First-principles data

When the As–F complex (As_Ge–F_O) in rutile germanium dioxide (P4_2/mnm) (charge-state-specific ground-state geometry) is calculated with r²SCAN (remark: the pair may not be bound; not checked against measurements), the V_rel (q = +2, EF = VBM) is 2.8 Å³, the charge-state +2 relaxation volume, Fermi level pinned to the conduction band edge is 19.2 Å³, the dΔE_f/dε for (001) in-plane biaxial strain (positive in tension), q = +2, εF = 0 at the VBM is -85 meV/% and the rate of change of formation energy with axial tensile strain, stress applied along [100] only, charge +2, electron chemical potential at the valence band maximum is -23 meV/%.

We ran r²SCAN on the C–F complex (C_Si–F_O) in quartz (silica) (P3_221) (charge-state-specific ground-state geometry) (remark: depends on the cell's size; not checked against measurements) and found that its V_rel (q = -1, EF = VBM) is -28.7 Å³, its charge-state -1 relaxation volume, Fermi level pinned to the conduction band edge is -43.6 Å³, its dΔE_f/dε for (001) in-plane biaxial strain (positive in tension), q = -1, εF = 0 at the VBM is 112 meV/%, its dE_f/dε for uniaxial stress ∥ [100] (ε > 0 in tension, q = -1, EF = E_VBM, min. over orientations) is -15 meV/% and its max. dE_f/dε over orientations (uniaxial stress ∥ [100], tensile ε > 0, q = -1, EF = E_VBM) is 101 meV/%.

When Al on the Ru site (Al_Ru) in B2 ruthenium aluminide is calculated with GGA-PBEsol (remark: not checked against measurements), the trace of the relaxation volume tensor is 3.2 Å³, the slope of the defect formation energy versus biaxial strain in the (001) plane (tensile positive) is -46 meV/% and the dE_f/dε (uniaxial stress ∥ [100], tensile ε > 0) is -16 meV/%.

When Ge replacing Zr (Ge_Zr) in monoclinic zirconia (P2_1/c) (charge-state-specific ground-state geometry) is calculated with r²SCAN (remark: not checked against measurements), the V_rel (q = -2, EF = VBM) is 11.7 Å³, the charge-state -2 relaxation volume, Fermi level pinned to the conduction band edge is 11.4 Å³, the dΔE_f/dε for (001) in-plane biaxial strain (positive in tension), q = -2, εF = 0 at the VBM is -162 meV/% and the rate of change of formation energy with axial tensile strain, stress applied along [100] only, charge -2, electron chemical potential at the valence band maximum is -142 meV/%.

We ran DD-r2SCAN on As at an interstitial site (As_i) in Si2N2O (disilicon dinitride oxide) (Cmc2_1) (in the lowest-lying minimum on its diffusion path) (remark: a rival form or path lies close; not checked against measurements) and found that its V_rel (q = -1, EF = VBM) is 11.8 Å³ and its charge-state -1 relaxation volume, Fermi level pinned to the conduction band edge is 1.7 Å³.

We ran r²SCAN on the V_W–H complex in W2C (ditungsten carbide) (P-31m) (hydrogen with 3 W and 1 C in its coordination shell) (remark: rough, from a coarse k-mesh) and found that its trace of the relaxation volume tensor is -2.9 Å³.

We ran DD-r2SCAN on Ag on Hf's site in HfZrO4 (Pc) (an ordered alloy, in its lowest form at each charge) (remark: not checked against measurements) and found that its V_rel (q = -3, EF = VBM) is 13.0 Å³, its charge-state -3 relaxation volume, Fermi level pinned to the conduction band edge is 6.6 Å³, its dΔE_f/dε for (001) in-plane biaxial strain (positive in tension), q = -3, εF = 0 at the VBM is -202 meV/% and its rate of change of formation energy with axial tensile strain, stress applied along [100] only, charge -3, electron chemical potential at the valence band maximum is -7 meV/%.

When the Mn–vacancy complex (Mn_Ni–V_Ni) in MnP-type nickel monosilicide (in the lowest-lying minimum on its diffusion path) is calculated with GGA-PBEsol (remark: a rival form or path lies close; not checked against measurements), the trace of the relaxation volume tensor is -3.2 Å³.

We ran HSE on vanadium replacing La in hexagonal lanthanum oxide (P-3m1) (charge-state-specific ground-state geometry) (remark: not checked against measurements) and found that its relaxation volume in charge state 0 is -3.2 Å³.

We ran r²SCAN on interstitial Ta in wurtzite GaN (P63mc) (in the lowest form on its migration path) (remark: a rival form or path lies close; not checked against measurements) and found that its V_rel (q = +2, EF = VBM) is 23.1 Å³ and its charge-state +2 relaxation volume, Fermi level pinned to the conduction band edge is 34.5 Å³.

When P at an interstitial site (P_i) in hafnon (hafnium silicate) (in the lowest-lying minimum on its diffusion path) is calculated with GGA-PBEsol (remark: not checked against measurements), the V_rel (q = -1, EF = VBM) is 14.1 Å³ and the charge-state -1 relaxation volume, Fermi level pinned to the conduction band edge is 10.4 Å³.

We ran r²SCAN on the C–C complex (C_Al–C_Al) in alpha-alumina (charge-state-specific ground-state geometry) (remark: not checked against measurements) and found that its V_rel (q = +2, EF = VBM) is 2.7 Å³, its charge-state +2 relaxation volume, Fermi level pinned to the conduction band edge is 18.6 Å³, its dΔE_f/dε for (001) in-plane biaxial strain (positive in tension), q = +2, εF = 0 at the VBM is 312 meV/%, its dE_f/dε for uniaxial stress ∥ [100] (ε > 0 in tension, q = +2, EF = E_VBM, min. over orientations) is 63 meV/% and its max. dE_f/dε over orientations (uniaxial stress ∥ [100], tensile ε > 0, q = +2, EF = E_VBM) is 145 meV/%.

When the Li–Ti complex (Li_Al–Ti_Al) in wurtzite aluminum nitride (charge-state-specific ground-state geometry) is calculated with DD-r2SCAN (remark: not checked against measurements), the V_rel (q = -1, EF = VBM) is 5.2 Å³, the charge-state -1 relaxation volume, Fermi level pinned to the conduction band edge is -1.8 Å³, the dΔE_f/dε for (001) in-plane biaxial strain (positive in tension), q = -1, εF = 0 at the VBM is -289 meV/%, the dE_f/dε for uniaxial stress ∥ [100] (ε > 0 in tension, q = -1, EF = E_VBM, min. over orientations) is -115 meV/% and the max. dE_f/dε over orientations (uniaxial stress ∥ [100], tensile ε > 0, q = -1, EF = E_VBM) is -97 meV/%.

We ran r²SCAN on Mg at an interstitial site (Mg_i) in zinc-blende Si0.5Ge0.5 (ordered alloy, lowest-energy configuration along the migration path) (remark: not checked against measurements) and found that its V_rel (q = +2, EF = VBM) is 16.7 Å³ and its charge-state +2 relaxation volume, Fermi level pinned to the conduction band edge is 11.1 Å³.

When O on N's site next to interstitial O in beta-Si3N4 (P63/m) (in its lowest form at each charge) is calculated with DD-r2SCAN (remark: not checked against measurements), the V_rel (q = -3, EF = VBM) is 5.2 Å³, the charge-state -3 relaxation volume, Fermi level pinned to the conduction band edge is -1.5 Å³, the dΔE_f/dε for (001) in-plane biaxial strain (positive in tension), q = -3, εF = 0 at the VBM is -189 meV/%, the dE_f/dε for uniaxial stress ∥ [100] (ε > 0 in tension, q = -3, EF = E_VBM, min. over orientations) is -136 meV/% and the max. dE_f/dε over orientations (uniaxial stress ∥ [100], tensile ε > 0, q = -3, EF = E_VBM) is 66 meV/%.

We ran r²SCAN on B replacing Ga (B_Ga) in zinc-blende gallium arsenide (F-43m) (charge-state-specific ground-state geometry) and found that its relaxation volume in charge state 0 is -21.5 Å³, its dE_f/dε for biaxial strain in the (001) plane, tension positive, q = 0 is 111 meV/% and its slope of defect formation energy vs. axial tensile strain, uniaxial stress in the [110] direction, q = 0 is 55 meV/%.

When a substitutional Ag impurity (Ag_Pt) in fcc platinum is calculated with GGA-PBEsol (remark: this method missed its lab check), the trace of the relaxation volume tensor is 1.0 Å³, the slope of the defect formation energy versus biaxial strain in the (111) plane (tensile positive) is -14 meV/% and the dE_f/dε (uniaxial stress ∥ [100], tensile ε > 0) is -3 meV/%.

When Ta substituting for Si and paired with an Si self-interstitial in Ta2Si (ditantalum silicide) (I4/mcm) (most stable configuration found) is calculated with r²SCAN, the relaxation volume in a 96-site supercell is 27.2 Å³, the Bader charge of the Ta antisite atom is -0.19 e and the Bader charge of the Si interstitial is -0.63 e.

When As on In's site in zinc-blende InP (F-43m) (in its lowest form at each charge) is calculated with r²SCAN, the relaxation volume in charge state 0 is 0.7 Å³, the dE_f/dε for biaxial strain in the (001) plane, tension positive, q = 0 is -3 meV/% and the slope of defect formation energy vs. axial tensile strain, uniaxial stress in the [110] direction, q = 0 is -1 meV/%.

When a substitutional Nb impurity (Nb_Co) in α-cobalt is calculated with GGA-PBEsol (remark: the same calculation in RPBE missed its lab check), the trace of the relaxation volume tensor is 5.4 Å³, the slope of the defect formation energy versus biaxial strain in the (001) plane (tensile positive) is -123 meV/% and the dE_f/dε (uniaxial stress ∥ [100], tensile ε > 0) is -36 meV/%.

We ran HSE on B on Ge's site in diamond-cubic Ge (Fd-3m) (in its lowest form at each charge) and found that its V_rel (q = -1, EF = VBM) is -22.9 Å³, its charge-state -1 relaxation volume, Fermi level pinned to the conduction band edge is -31.0 Å³, its dΔE_f/dε for (001) in-plane biaxial strain (positive in tension), q = -1, εF = 0 at the VBM is 135 meV/% and its rate of change of formation energy with axial tensile strain, stress applied along [110] only, charge -1, electron chemical potential at the valence band maximum is 66 meV/%.

When Mo replacing Si (Mo_Si) in 3C-silicon carbide (F-43m) (charge-state-specific ground-state geometry) is calculated with r²SCAN (remark: not checked against measurements), the V_rel (q = +2, EF = VBM) is 5.4 Å³, the charge-state +2 relaxation volume, Fermi level pinned to the conduction band edge is 4.5 Å³, the dΔE_f/dε for (001) in-plane biaxial strain (positive in tension), q = +2, εF = 0 at the VBM is -102 meV/% and the rate of change of formation energy with axial tensile strain, stress applied along [110] only, charge +2, electron chemical potential at the valence band maximum is -54 meV/%.

When P on N's site next to a vacancy of N in rock-salt TiN (Fm-3m) (in the lowest form on its migration path) is calculated with RPBE (remark: a rival form or path lies close; not checked against measurements), the trace of the relaxation volume tensor is 12.0 Å³.

We ran HSE on a substitutional Ta impurity (Ta_Si) in diamond cubic silicon (charge-state-specific ground-state geometry) and found that its V_rel (q = +1, EF = VBM) is 0.8 Å³, its charge-state +1 relaxation volume, Fermi level pinned to the conduction band edge is -2.0 Å³, its dΔE_f/dε for (001) in-plane biaxial strain (positive in tension), q = +1, εF = 0 at the VBM is -6 meV/%, its dE_f/dε for uniaxial stress ∥ [110] (ε > 0 in tension, q = +1, EF = E_VBM, min. over orientations) is -63 meV/% and its max. dE_f/dε over orientations (uniaxial stress ∥ [110], tensile ε > 0, q = +1, EF = E_VBM) is 57 meV/%.

When Sr on Hf's site in monoclinic HfO2 (P21/c) (in its lowest form at each charge) is calculated with HSE (remark: not checked against measurements), the V_rel (q = -2, EF = VBM) is 14.2 Å³, the charge-state -2 relaxation volume, Fermi level pinned to the conduction band edge is 14.1 Å³, the dΔE_f/dε for (001) in-plane biaxial strain (positive in tension), q = -2, εF = 0 at the VBM is -324 meV/% and the rate of change of formation energy with axial tensile strain, stress applied along [100] only, charge -2, electron chemical potential at the valence band maximum is -158 meV/%.

We ran r²SCAN on off-center B on the Rh site in Rh (rhodium) (Fm-3m) and found that its relaxation volume in a 216-site supercell is 0.2 Å³, its distance from the point-defect atom to the closest rhodium atom is 2.03 Å, its off-centre displacement of the B defect atom from its site is 1.32 Å and its Q_Bader(B), defect atom is 0.33 e.

We ran r²SCAN on H at an interstitial site (H_i) in Ag (silver) (Fm-3m) (H at its preferred site, with 6 Ag in its coordination shell) (remark: rough, from a coarse k-mesh) and found that its trace of the relaxation volume tensor is 0.6 Å³.

We ran r²SCAN on a substitutional Ag impurity (Ag_C) in diamond (carbon) (charge-state-specific ground-state geometry) (remark: the spin is unsure) and found that its V_rel (q = +1, EF = VBM) is 13.7 Å³, its charge-state +1 relaxation volume, Fermi level pinned to the conduction band edge is 14.5 Å³, its dΔE_f/dε for (001) in-plane biaxial strain (positive in tension), q = +1, εF = 0 at the VBM is -686 meV/%, its dE_f/dε for uniaxial stress ∥ [110] (ε > 0 in tension, q = +1, EF = E_VBM, min. over orientations) is -384 meV/% and its max. dE_f/dε over orientations (uniaxial stress ∥ [110], tensile ε > 0, q = +1, EF = E_VBM) is -294 meV/%.

When the O–O complex (O_i–O_i) in cubic indium oxide (charge-state-specific ground-state geometry) is calculated with r²SCAN (remark: not checked against measurements), the relaxation volume in charge state 0 is 16.2 Å³, the lower bound over defect orientations of the formation energy change per unit tensile biaxial strain in the (001) plane, defect charge 0 is -190 meV/%, the (dE_f/dε_∥)_max over orientations, (001) biaxial strain, tension positive, q = 0 is -155 meV/%, the strain derivative of the defect formation energy for uniaxial stress along [110] (tensile strain positive), charge state 0, minimum over defect orientations is -115 meV/% and the strain derivative of the defect formation energy for uniaxial stress along [110] (tensile strain positive), charge state 0, maximum over defect orientations is -14 meV/%.

We ran r²SCAN on Sc on Ir's site in Ir (Fm-3m) and found that its relaxation volume in a 216-site supercell is 3.1 Å³, its distance from the point-defect atom to the closest iridium atom is 2.74 Å and its Q_Bader(Sc), defect atom is 1.60 e.

We ran r²SCAN on V_Si migration in Ti3SiC2 (titanium silicon carbide) (P6_3/mmc) (diffusion of the material's own atoms) and found that its relaxation volume in the lowest-energy state is -0.1 Å³ and its relaxation volume at the saddle point is 2.0 Å³.

We ran HSE on N on O's site next to Sn on Ga's site in InGaZnO4 (P2/m) (with its cations ordered, in its lowest form at each charge) (remark: not checked against measurements) and found that its relaxation volume in charge state 0 is 9.5 Å³, its dE_f/dε for biaxial strain in the (001) plane, tension positive, q = 0 is -32 meV/% and its slope of defect formation energy vs. axial tensile strain, uniaxial stress in the [100] direction, q = 0 is -4 meV/%.